DFT results

Na2HgO2 (I4/mmm), (110) surface, 9.8 Å film; PBE0@PBE; theoretical energy gap: 4.19 eV
Sc₄AlN₅(100) surface (C2/m, #12), 9.1 Å thick film; DFT (LDA); theoretical energy gap: 0.00 eV
CaHfO2F2 (R3m), (11-20) surface, 7.3 Å film; HSE06@PBE; theoretical energy gap: 6.24 eV
InScO₃(100) surface (C2/m, #12), 11.5 Å thick film; LAK; theoretical energy gap: 2.59 eV
BiSbTe₃ (P2/m, #10), free-standing 2D crystal, 2 layers thick; hybrid DFT (HSE06); theoretical energy gap: 0.72 eV
Al₇BN₈ (P3m1, #156); r2SCAN+rVV10; theoretical energy gap: 4.42 eV
SnGe₂Se₂Te(11-20) surface (P3m1, #156), 6.2 Å thick film; HSEsol; theoretical energy gap: 0.99 eV
sinoite (disilicon dinitride oxide), (010) surface, 11.0 Å thick film; hybrid DFT (HSE06); theoretical energy gap: 4.61 eV
Al2AsSb (P-4m2); hybrid DFT (HSE06); theoretical energy gap: 1.39 eV
Mg₃P₂ (magnesium phosphide) (P-3m1, #164), (11-20) surface, 12.4 Å thick film; HSE06@PBE; theoretical energy gap: 1.63 eV [observed: bulk Mg3P2 (Ia-3): band gap = 1.6 eV (approximate value)]
2H-aluminum nitride(10-10) surface, 10.8 Å thick film; PBE0@PBE; theoretical energy gap: 4.57 eV [observed: bulk AlN (adamantine, P63mc): band gap = 6.2 eV (300 K)]
Ti₂CN(10-10) surface (R-3m, #166), 5.2 Å thick film; rev-vdW-DF2; theoretical energy gap: 0.00 eV
Ta2Nb2SiN2 (F222); DFT (PBE); theoretical energy gap: 0.00 eV
Sn2SSe3 (Pm), sheet, 2 layers; HSE06@PBE; theoretical energy gap: 1.30 eV
CoNiSi2 (Pmn21), (010) surface, 10.4 Å film; DFT (LDA); theoretical energy gap: 0.00 eV
B1 yttrium nitride; DFT (PBEsol) (remark: doubtful: the gap is so narrow that the bands may be crossed or inverted); theoretical energy gap: 0.07 eV [observed: band gap = 1.5 eV]
BiSbSeTe₂ (P2/m, #10), free-standing 2D crystal, 2 layers thick; hybrid DFT (HSE06); theoretical energy gap: 0.69 eV
WSeTe (P6₃mc, #186); HSE06@PBE; theoretical energy gap: 1.19 eV
NiAs-type BiNi; PW91; theoretical energy gap: 0.00 eV [observed: band gap = 0 eV (B8_1, a metal, no gap)]
Pb₃S₂Se(110) surface (I4/mmm, #139), 11.9 Å thick film; PBE0@PBE; theoretical energy gap: 2.17 eV
In₄BP₅ (Cm, #8); DFT (PBE); theoretical energy gap: 0.29 eV
Cs₃RbAu₄ (Im-3m, #229); DFT (LDA) (remark: doubtful: the gap is so narrow that the bands may be crossed or inverted); theoretical energy gap: 0.07 eV
ferroelectric orthorhombic hafnium oxide(010) surface, 15.1 Å thick film; HSE06@PBE; theoretical energy gap: 5.30 eV [observed: bulk HfO2 (amorphous): band gap = 5.7 eV (electron energy loss spectroscopy)]
MgMnMo₂N₄ (P-3m1, #164); HSE03; theoretical energy gap: 0.00 eV